DFT-r2SCAN predicts that the 14 O atoms (those within 4 Å of the defect) at an O vacancy (charge +2; the missing O was bonded to 3 In and 1 Ga; nearest metals In at 2.0 Å, In at 2.1 Å, Ga at 2.3 Å, In at 2.5 Å and Ga at 3.3 Å) in a-In-Ga-O (cation ratio In:Ga = 1:1) (remark: not checked against measurements; a learned potential made the glass; without the cell's charged background, about 0.2 eV higher per unit of positive charge) has a mean initial-state O 1s binding-energy shift (relative to the same atoms without the defect) of 0.27 eV.